DFT results

DFT-r2SCAN run on AgPdPb8 (space group C222) finished: mean interatomic distance between silver and its 8 nearest neighbouring atoms = 3.019 Å